DFT results

As2S2Se [R-3m]; rVV10 (remark: doubtful); reciprocal of the direction-averaged inverse hole effective mass 0.438 mₑ